Simulation summary

SCAN gives MnFe4 (I4/mmm) (+1% biaxial strain in the (001) plane) a magnetic moment per atom of 2.81 μB/atom.
DFT-PBEsol predicts that orthorhombic PbMoS4 (Cmmm, orthorhombic) has a magnetic moment per atom of 0.06 μB/atom.
DFT-PBEsol predicts that tetragonal Fe2PtNi (I4/mmm, tetragonal) (at the lattice parameters of Fe2CoNi) has a magnetic moment per atom of 1.53 μB/atom.
PBE+U gives orthorhombic CuFeMnO4 (Cmcm, orthorhombic) a magnetic moment per atom of 0.28 μB/atom.